{"compound": "WNb", "space_group": "Pm-3m", "method": "PET-OMat-S (machine-learned potential)", "E_f [eV atom⁻¹]": -0.01}
{"compound": "ordered Si0.75Ge0.25O2", "space_group": "Immm", "method": "DFT-PBE", "remark": "doubtful: it includes the strain energy of another functional's geometry", "E_f [eV atom⁻¹]": -2.31}